First-principles data

DFT-r2SCAN predicts that Cs2InAlH6 (space group Fm-3m) has an average volume per atom of 17.0 Å3/atom.